First-principles data

Ge(110)/BaHfN$_{2}$(001) junction, fit 2
functional: r2SCAN+rVV10
work of separation W$_{sep}$: 0.571 J/m2
shortest nearest-neighbor distance across the interface: 3.63 Å
interface dipole barrier: 2.63 eV